DFT results

According to hybrid DFT (HSE06), the (010) surface plane of NbMoAl6 intermetallic in C2/m, #12 (5.8 Å film) (remark: doubtful: it includes the strain energy of another functional's geometry) has an E_surf of 2.05 J/m².

At the r2SCAN+rVV10 level, the (100) surface plane of tantalum aluminum oxide Ta2AlO6 in P4_2/mnm, #136 (7.0 Å film) shows an E_surf of 1.48 J/m².

According to r2SCAN+SOC, the (110) surface plane of BaLa2Zn3 intermetallic in P4/mmm, #123 (8.0 Å film) (remark: doubtful: it includes the strain energy of another functional's geometry) has an E_surf of 0.69 J/m².

According to r2SCAN+D3(BJ)-ATM, the (100) surface plane of lithium thioindate in Pna2_1, #33 (3.4 Å film) has an E_surf of 0.52 J/m².

According to DFT-PBEsol, the (100) surface plane of iridium monoboride in P4/nmm, #129 (4.3 Å film) has an E_surf of 2.66 J/m².

At the PET-OMat-S (machine-learned potential) level, the (010) surface plane of La4N2SSe2 in C2/m, #12 (6.0 Å film) shows an E_surf of 0.95 J/m².

At the vdW-DF3-opt2 level, the (010) surface plane of silicon carbide in Amm2, #38 (12.6 Å film) (remark: doubtful: it includes the strain energy of another functional's geometry) shows an E_surf of 2.50 J/m². In experiments on SiC (phase not stated), the mean surface energy is 2.8 J/m² (ceramic).

According to hybrid DFT (HSE06), the (110) surface plane of Ba4SrAu5 intermetallic in P4/mmm, #123 (5.5 Å film) (remark: doubtful: it includes the strain energy of another functional's geometry) has an E_surf of 0.40 J/m².

At the HSEsol level, the (10-10) surface plane of ScPtNiGa intermetallic in P6_3mc, #186 (14.4 Å film) (remark: doubtful: it includes the strain energy of another functional's geometry) shows an E_surf of 2.15 J/m².

At the hybrid DFT (HSE06) level, the (100) surface of ScZrSi in P4/nmm (12.0 Å film) (remark: doubtful: it includes the strain energy of another functional's geometry) shows an E_surf of 1.67 J/m².

According to DFT-PBEsol, the (001) surface plane of palladium nickel boride PdNi2B in Cmcm, #63 (13.3 Å film) has an E_surf of 2.36 J/m².

According to DFT (r2SCAN), the (010) surface of TiCoP in Pnma (7.0 Å film) has an E_surf of 2.83 J/m².

At the DFT-PBEsol level, the (10-11) surface plane of iron tin germanide Fe3SnGe in R-3m, #166 (12.7 Å film) shows an E_surf of 1.48 J/m².

At the DFT (r2SCAN) level, the (11-20) surface of TlCrOsO6 in P312 (10.2 Å film) (remark: doubtful: it includes the strain energy of another functional's geometry) shows an E_surf of 0.18 J/m².

According to HSEsol, the (110) surface plane of TiNb2 intermetallic in I4/mmm, #139 (11.5 Å film) (remark: doubtful: it includes the strain energy of another functional's geometry) has an E_surf of 2.21 J/m².

According to MACE-MPA-0 (machine-learned potential), the (100) surface plane of Au8Al intermetallic in C2/m, #12 (4.4 Å film) has an E_surf of 0.88 J/m².

According to mBEEF, the (10-11) surface of Pt7Ag6 in R-3m (13.5 Å film) (remark: doubtful: it includes the strain energy of another functional's geometry) has an E_surf of 1.26 J/m².

At the DFT (r2SCAN) level, the (110) surface plane of IrCo2Al intermetallic in P4/mmm, #123 (3.7 Å film) shows an E_surf of 1.99 J/m².

According to hybrid DFT (HSE06), the (110) surface plane of iron nickel arsenide Fe2NiAs in I-4, #82 (12.9 Å film) (remark: doubtful: it includes the strain energy of another functional's geometry) has an E_surf of 0.53 J/m².

At the HISS level, the (100) surface plane of Mn2Ga5 intermetallic in P4/mbm, #127 (13.0 Å film) (remark: doubtful: it includes the strain energy of another functional's geometry) shows an E_surf of 0.79 J/m².

At the r2SCAN+D3(BJ) level, the (11-20) surface plane of delafossite copper aluminum oxide in R-3m, #166 (8.5 Å film) shows an E_surf of 1.81 J/m².

According to TM, the (110) surface of RhPtCu4 in P4/mmm (3.8 Å film) (remark: doubtful: it includes the strain energy of another functional's geometry) has an E_surf of 2.37 J/m².

At the SG4 level, the (11-20) surface plane of NiAgCu4Al2 intermetallic in R3m, #160 (10.3 Å film) (remark: doubtful: it includes the strain energy of another functional's geometry) shows an E_surf of 1.60 J/m².

At the hybrid DFT (HSE06) level, the (010) surface plane of CsBC2F8 in P2_1/m, #11 (3.8 Å film) shows an E_surf of 0.08 J/m².